First-principles data

With r2SCAN ΔSCF on r2SCAN+rVV10 geometries, we obtain for an F atom (in a molecule with no bond to the surface; bonded to I; F-I 1.83 Å) of intact adsorbed IF5 on α-cristobalite SiO2(101) slab with single (Q3) silanols at a coverage of 4.9 nm⁻² (surface concentration Γ = 0.61 nm⁻²) (remark: not checked against measurements; less sure, as electrons probably drifted into a level that the hole pulls down) a core-level F 1s binding-energy shift (relative to F bonded to I in gaseous IF5, 1.83 Å from its heavy neighbour) of -1.21 eV and a final-state (screening) part of the F 1s shift (relative to F bonded to I in gaseous IF5, 1.83 Å from its heavy neighbour) of -0.78 eV.
Calculations on an O atom (neighbours Ga at 1.86 Å (which has 4 O), Ga at 1.87 Å (4 O), Ga at 1.92 Å (4 O); 2.36 Å from the defect) at an O vacancy (charge 0; the missing O was bonded to 3 Ga; nearest metals Ga at 1.6 Å, Ga at 1.8 Å, Ga at 2.1 Å, Ga at 3.1 Å and Ga at 3.3 Å) in Ga2O3 (amorphous) with DFT (r2SCAN) (remark: such values missed their lab check; a learned potential made the glass) yield a quadrupole coupling C_Q of ¹⁷O of 6.51 MHz and a field-gradient asymmetry η of 0.45.
With ωB97M-V with measured sublimation enthalpies and rev-vdW-DF2's formation energy of the solid, we obtain for the reaction MoH2Cp2(g) + 2 SiH3CH3(g) → MoSi2(s) + CpH(g) + 7/2 C2H2(g) + 11/2 H2(g) (remark: this method missed its lab check) a reaction enthalpy at 298 K of 6.41 eV.
With DFT-PBEsol, we obtain for Ti diffusion along the Σ7 (321)[-111] symmetric tilt grain boundary in fcc Ir (remark: the same calculation in r2SCAN missed its lab check) a segregation energy from its most stable site in bulk Ir (negative if bound) of -0.04 eV.
With DFT (r2SCAN), we obtain for an O atom (bonded to 2 In and 1 Ga; 3.60 Å from the defect) at interstitial H (charge -1; as a hydroxyl; nearest metals Ga at 2.4 Å, Ga at 2.5 Å, In at 2.5 Å, Ga at 3.3 Å and Ga at 3.5 Å) in a-InGaZnO (In:Ga:Zn = 1:4:1) (remark: such values missed their lab check; a learned potential made the glass; the structure isn't a minimum in HSE06; metals trap two of the electrons, and in HSE06 such forms are almost never as stable as charge +1; includes a lasting rearrangement of the glass) a quadrupole coupling C_Q of ¹⁷O of 5.27 MHz and a field-gradient asymmetry η of 0.62.
Calculations on a sodium dopant on a gallium site in zincblende gallium monoarsenide (F-43m, No. 216) (S = 1/2 center, net charge -1, symmetry ~C3v) with DD-PBE0 on HSE06 geometries yield a net spin on all the As atoms of 0.86 electrons, a net spin on all the Ga atoms of 0.08 electrons and a net spin on all the Na atoms of 0.06 electrons.
Calculations on the band of the rock of CH3 bonded to Si (mixed with the antisymmetric Si-C stretch of CH3 bonded to Si; the 2nd highest in wavenumber of 3 such; one mode per cell) at the reacting site after the step SiMe3Cl → SiMe3* + Cl* on clean TiN(100) (cell area 1.2 nm²) with r2SCAN+rVV10 (remark: the product may have lower forms) yield a share of the named motion in the band of 49 %.
Calculations on an ordered alloy with N on 1 of 16 Si sites in elemental silicon (Fd-3m, No. 227) (R3m Si15N cell, zero net charge, [111] tensile loading, transverse and shear stresses relaxed) with DFT (r2SCAN) (remark: run without spin, though a magnetic state lies lower at the highest stress; the cell distorts with no load, and only one orientation of that was followed) yield a transverse strain (perpendicular to the load and to [1-10], at 15% tensile strain) of -1.4 %, a transverse strain (perpendicular to the load and to [1-10], at 17.5% tensile strain) of -1.6 % and a transverse strain (perpendicular to the load and to [1-10], at 20% tensile strain) of -1.8 %.
With DFT (r2SCAN), we obtain for P on N's site at the perfect basal screw dislocation in gallium mononitride (P63mc, No. 186) (Burgers vector 1/3⟨11-20⟩, line along ⟨11-20⟩, core structure: shuffle set, in the middle of a six-membered ring, one defect per 12.7 Å of line) (remark: this method missed its lab check in Si) a binding energy to the dislocation (positive if they attract, charge 0) of 1.05 eV and a binding energy to the dislocation (positive if they attract, charge +1) of 1.55 eV.
Calculations on the reaction N(surface) + 2 H2O(g) → 2 O(surface) + NH3(g) + 1/2 H2(g) on ZrN(100), bare before modification, with each of 7.2 N per nm² replaced by 2 O (0.84 nm² surface cell) with r2SCAN+rVV10 (remark: not checked against measurements; a rebuilt layer, which a real surface needn't reach) yield a mean reaction energy (from zero up to this coverage) of -3.01 eV and a mean reaction energy (from 4.8 per nm² up to this coverage) of -4.02 eV.
Calculations on an O atom (bonded to 2 Ga and 1 Zn; 3.05 Å from the defect) at an O vacancy (charge 0; the missing O was bonded to 1 In and 2 Zn; nearest metals Zn at 1.8 Å, In at 1.8 Å, Zn at 1.8 Å, In at 3.4 Å and In at 3.4 Å) in a-InGaZnO (In:Ga:Zn = 1:3:2) with DFT (r2SCAN) (remark: such values missed their lab check; a learned potential made the glass) yield a quadrupole coupling C_Q of ¹⁷O of 5.68 MHz and a field-gradient asymmetry η of 0.26.
With DFT (r2SCAN), we obtain for InP (F-43m) with Pb on 3.12% of the In sites (6.1×10²⁰ cm⁻³) (periodic array of neutral dopants, at the undoped r2SCAN+rVV10 lattice, site symmetry -43m) (remark: not checked against measurements) a mean nearest-neighbor distance of Pb of 2.697 Å, a displacement of Pb from the lattice site of 0.00 Å, a magnetic moment per dopant of 0.93 μB and a mean nearest-neighbor distance of the replaced atom in the undoped host of 2.549 Å.